Simulation summary

MnP-type PtSi by LDA -> average DOS within approximately ±0.2 eV of the Fermi level 0.238 states/eV per atom
ZrAlB4 [Pmmm], neutral antisite Zr on the Al sublattice, 24-atom cell, from the pure elements by SevenNet-0 (machine-learned potential) -> defect formation energy -3.0 eV